{"compound": "isolated Nb⁰–Nb⁰ atom pair", "system": "lowest-energy electronic solution found, head-on encounter, energy as E_CM", "method": "scalar-relativistic ωB97M-V", "remark": "not checked against measurements", "distance of closest approach r_0 at E = 1 eV [Å]": 1.653, "distance of closest approach r_0 at E = 3 eV [Å]": 1.600, "distance of closest approach r_0 at E = 10 eV [Å]": 1.489, "distance of closest approach r_0 at E = 30 eV [Å]": 1.333, "distance of closest approach r_0 at E = 100 eV [Å]": 1.116, "distance of closest approach r_0 at E = 300 eV [Å]": 0.903}
{"compound": "isolated neutral Fe–Y atom pair", "system": "lowest-energy electronic solution found, head-on encounter, energy as E_CM", "method": "scalar-relativistic r²SCAN", "remark": "not checked against measurements", "distance of closest approach r_0 at E = 1 eV [Å]": 1.613, "distance of closest approach r_0 at E = 3 eV [Å]": 1.532, "distance of closest approach r_0 at E = 10 eV [Å]": 1.390, "distance of closest approach r_0 at E = 30 eV [Å]": 1.217, "distance of closest approach r_0 at E = 100 eV [Å]": 0.996, "distance of closest approach r_0 at E = 300 eV [Å]": 0.796}
{"compound": "isolated neutral Cl–Y atom pair", "system": "lowest-energy electronic solution found, head-on encounter, energy as E_CM", "method": "scalar-relativistic MP2", "remark": "not checked against measurements", "distance of closest approach r_0 at E = 3000 eV [Å]": 0.3659}
{"compound": "isolated neutral Cd–Hg atom pair", "system": "lowest-energy electronic solution found, head-on encounter, energy as E_CM", "method": "scalar-relativistic LDA", "remark": "not checked against measurements", "distance of closest approach r_0 at E = 1000 eV [Å]": 0.758, "distance of closest approach r_0 at E = 3000 eV [Å]": 0.558}
{"compound": "an isolated pair of neutral Be and Pd atoms", "system": "lowest electronic state found, head-on collision, by centre-of-mass energy", "method": "scalar-relativistic LDA", "remark": "not checked against measurements", "distance of closest approach r_0 at E = 1 eV [Å]": 1.363, "distance of closest approach r_0 at E = 3 eV [Å]": 1.296, "distance of closest approach r_0 at E = 10 eV [Å]": 1.157, "distance of closest approach r_0 at E = 30 eV [Å]": 0.979, "distance of closest approach r_0 at E = 100 eV [Å]": 0.757, "distance of closest approach r_0 at E = 300 eV [Å]": 0.547}
{"compound": "an isolated pair of neutral B and Al atoms", "system": "lowest electronic state found, head-on collision, by centre-of-mass energy", "method": "scalar-relativistic LDA", "remark": "not checked against measurements", "distance of closest approach r_0 at E = 1 eV [Å]": 1.477, "distance of closest approach r_0 at E = 3 eV [Å]": 1.393, "distance of closest approach r_0 at E = 10 eV [Å]": 1.205, "distance of closest approach r_0 at E = 30 eV [Å]": 0.924, "distance of closest approach r_0 at E = 100 eV [Å]": 0.636, "distance of closest approach r_0 at E = 300 eV [Å]": 0.4382}
{"compound": "isolated neutral C–Lu atom pair", "system": "lowest-energy electronic solution found, head-on encounter, energy as E_CM", "method": "scalar-relativistic ωB97M-V", "remark": "not checked against measurements", "distance of closest approach r_0 at E = 1 eV [Å]": 1.477, "distance of closest approach r_0 at E = 3 eV [Å]": 1.397, "distance of closest approach r_0 at E = 10 eV [Å]": 1.238, "distance of closest approach r_0 at E = 30 eV [Å]": 1.048, "distance of closest approach r_0 at E = 100 eV [Å]": 0.831, "distance of closest approach r_0 at E = 300 eV [Å]": 0.633}
{"compound": "isolated neutral S–W atom pair", "system": "lowest-energy electronic solution found, head-on encounter, energy as E_CM", "method": "scalar-relativistic MP2", "remark": "not checked against measurements; lacks spin-orbit coupling, which matters here; less sure, as one determinant describes the pair poorly", "distance of closest approach r_0 at E = 1 eV [Å]": 1.626}
{"compound": "an isolated pair of neutral Li and B atoms", "system": "lowest electronic state found, head-on collision, by centre-of-mass energy", "method": "scalar-relativistic ωB97M-V", "remark": "not checked against measurements", "distance of closest approach r_0 at E = 1000 eV [Å]": 0.121, "distance of closest approach r_0 at E = 3000 eV [Å]": 0.0539}
{"compound": "isolated neutral K–Cu atom pair", "system": "lowest-energy electronic solution found, head-on encounter, energy as E_CM", "method": "scalar-relativistic Hartree-Fock", "remark": "not checked against measurements", "distance of closest approach r_0 at E = 3000 eV [Å]": 0.3385}
{"compound": "isolated neutral Ca–Ba atom pair", "system": "lowest-energy electronic solution found, head-on encounter, energy as E_CM", "method": "scalar-relativistic PBE0", "remark": "not checked against measurements", "distance of closest approach r_0 at E = 1 eV [Å]": 2.701, "distance of closest approach r_0 at E = 3 eV [Å]": 2.272, "distance of closest approach r_0 at E = 10 eV [Å]": 1.877, "distance of closest approach r_0 at E = 30 eV [Å]": 1.534, "distance of closest approach r_0 at E = 100 eV [Å]": 1.170, "distance of closest approach r_0 at E = 300 eV [Å]": 0.878}
{"compound": "isolated neutral N–Y atom pair", "system": "lowest-energy electronic solution found, head-on encounter, energy as E_CM", "method": "scalar-relativistic LDA", "remark": "not checked against measurements", "distance of closest approach r_0 at E = 1 eV [Å]": 1.318, "distance of closest approach r_0 at E = 3 eV [Å]": 1.277, "distance of closest approach r_0 at E = 10 eV [Å]": 1.175, "distance of closest approach r_0 at E = 30 eV [Å]": 1.027, "distance of closest approach r_0 at E = 100 eV [Å]": 0.826, "distance of closest approach r_0 at E = 300 eV [Å]": 0.623}
{"compound": "an isolated pair of neutral Xe and Cs atoms", "system": "lowest electronic state found, head-on collision, by centre-of-mass energy", "method": "scalar-relativistic LDA", "remark": "not checked against measurements", "distance of closest approach r_0 at E = 1000 eV [Å]": 0.753, "distance of closest approach r_0 at E = 3000 eV [Å]": 0.539}
{"compound": "isolated neutral Ne–Sb atom pair", "system": "lowest-energy electronic solution found, head-on encounter, energy as E_CM", "method": "scalar-relativistic ωB97M-V", "remark": "not checked against measurements", "distance of closest approach r_0 at E = 1 eV [Å]": 2.309, "distance of closest approach r_0 at E = 3 eV [Å]": 1.904, "distance of closest approach r_0 at E = 10 eV [Å]": 1.507, "distance of closest approach r_0 at E = 30 eV [Å]": 1.240, "distance of closest approach r_0 at E = 100 eV [Å]": 0.978, "distance of closest approach r_0 at E = 300 eV [Å]": 0.733}
{"compound": "isolated neutral Zn–Sr atom pair", "system": "lowest-energy electronic solution found, head-on encounter, energy as E_CM", "method": "scalar-relativistic r²SCAN", "remark": "not checked against measurements", "distance of closest approach r_0 at E = 1 eV [Å]": 2.549, "distance of closest approach r_0 at E = 3 eV [Å]": 2.124, "distance of closest approach r_0 at E = 10 eV [Å]": 1.686, "distance of closest approach r_0 at E = 30 eV [Å]": 1.360, "distance of closest approach r_0 at E = 100 eV [Å]": 1.056, "distance of closest approach r_0 at E = 300 eV [Å]": 0.817}
{"compound": "isolated neutral Kr–Pd atom pair", "system": "lowest-energy electronic solution found, head-on encounter, energy as E_CM", "method": "scalar-relativistic ωB97M-V", "remark": "not checked against measurements", "distance of closest approach r_0 at E = 1000 eV [Å]": 0.658, "distance of closest approach r_0 at E = 3000 eV [Å]": 0.4683}
{"compound": "isolated neutral Ba–W atom pair", "system": "lowest-energy electronic solution found, head-on encounter, energy as E_CM", "method": "scalar-relativistic r²SCAN", "remark": "not checked against measurements; lacks spin-orbit coupling, which matters here", "distance of closest approach r_0 at E = 1 eV [Å]": 2.105, "distance of closest approach r_0 at E = 3 eV [Å]": 1.966, "distance of closest approach r_0 at E = 10 eV [Å]": 1.766, "distance of closest approach r_0 at E = 30 eV [Å]": 1.544, "distance of closest approach r_0 at E = 100 eV [Å]": 1.267}
{"compound": "an isolated pair of neutral Si and P atoms", "system": "lowest electronic state found, head-on collision, by centre-of-mass energy", "method": "scalar-relativistic r²SCAN", "remark": "not checked against measurements", "distance of closest approach r_0 at E = 1000 eV [Å]": 0.4055, "distance of closest approach r_0 at E = 3000 eV [Å]": 0.2448}
{"compound": "isolated neutral Co–Tl atom pair", "system": "lowest-energy electronic solution found, head-on encounter, energy as E_CM", "method": "scalar-relativistic MP2", "remark": "not checked against measurements; lacks spin-orbit coupling, which matters here", "distance of closest approach r_0 at E = 100 eV [Å]": 1.139}
{"compound": "isolated neutral He–N atom pair", "system": "lowest-energy electronic solution found, head-on encounter, energy as E_CM", "method": "scalar-relativistic PBE0", "remark": "not checked against measurements", "distance of closest approach r_0 at E = 1000 eV [Å]": 0.1141, "distance of closest approach r_0 at E = 3000 eV [Å]": 0.0506}
{"compound": "an isolated pair of neutral Na and Xe atoms", "system": "lowest electronic state found, head-on collision, by centre-of-mass energy", "method": "scalar-relativistic ωB97M-V", "remark": "not checked against measurements", "distance of closest approach r_0 at E = 1000 eV [Å]": 0.524}
{"compound": "isolated neutral C–Hf atom pair", "system": "lowest-energy electronic solution found, head-on encounter, energy as E_CM", "method": "scalar-relativistic ωB97M-V", "remark": "not checked against measurements; lacks spin-orbit coupling, which matters here", "distance of closest approach r_0 at E = 1 eV [Å]": 1.393, "distance of closest approach r_0 at E = 3 eV [Å]": 1.334, "distance of closest approach r_0 at E = 10 eV [Å]": 1.212, "distance of closest approach r_0 at E = 30 eV [Å]": 1.047, "distance of closest approach r_0 at E = 100 eV [Å]": 0.834}
{"compound": "isolated neutral H–B atom pair", "system": "lowest-energy electronic solution found, head-on encounter, energy as E_CM", "method": "scalar-relativistic LDA", "remark": "not checked against measurements", "distance of closest approach r_0 at E = 1 eV [Å]": 0.781, "distance of closest approach r_0 at E = 3 eV [Å]": 0.728, "distance of closest approach r_0 at E = 10 eV [Å]": 0.611, "distance of closest approach r_0 at E = 30 eV [Å]": 0.4547, "distance of closest approach r_0 at E = 100 eV [Å]": 0.2663, "distance of closest approach r_0 at E = 300 eV [Å]": 0.1335}
{"compound": "isolated neutral Al–Bi atom pair", "system": "lowest-energy electronic solution found, head-on encounter, energy as E_CM", "method": "scalar-relativistic PBE0", "remark": "not checked against measurements", "distance of closest approach r_0 at E = 300 eV [Å]": 0.830, "distance of closest approach r_0 at E = 1000 eV [Å]": 0.584, "distance of closest approach r_0 at E = 3000 eV [Å]": 0.4042}